TaNdCa$_2$O$_6$ (space group Pc), temperature: 300, mass of: Nd, mass: 40.1; Boltzmann equation in r²SCAN, with Nd's mass set to 40.1; relative coherence contribution to the lattice thermal conductivity at 300 K (BTE, r2SCAN, one element's mass changed): 34.75 %; four-phonon contribution to the total scattering rate of heat-carrying phonons at 300 K with one element's mass modified (BTE, r2SCAN): 23.6 %; mean free path above which phonons carry half of the heat at 300 K (Boltzmann transport equation, r²SCAN, altered mass for one element): 17.3 nm; κ$_{ph}$,a (300 K, r2SCAN BTE, modified mass for one atomic species): 2.15 W/m·K; κ$_L$ along b at 300 K (r2SCAN, phonon BTE, modified mass for one element): 2.05 W/m·K; c-axis lattice thermal conductivity at 300 K from the Boltzmann transport equation in r2SCAN with the atomic mass of one element altered: 2.25 W/m·K
SrNb6O16 (space group Cm); r²SCANh (remark: without LO-TO splitting); highest optical phonon frequency at Γ: 883 1/cm
VSCl (space group C2/m); r²SCAN+U+rVV10; computed direct gap E$_g$^dir: 0.73 eV
Al$_3$Fe (space group P4$_2$/mnm), (212) surface, non-spin-polarized; r2SCAN (remark: may be polar); surface energy: 2.0 J m⁻²